Calculated properties

Ag GB diffusion in fcc Au (along the Σ7 (321)[-111] symmetric tilt GB) was studied in PBEsol (remark: the same calculation in r2SCAN missed its lab check), where its vacancy-mediated migration barrier of substitutional Ag on Au sites along [-111], as an Ag–vacancy pair equals 0.58 eV and its vacancy-mediated migration barrier of substitutional Ag on Au sites along [1-45], as an Ag–vacancy pair equals 0.66 eV.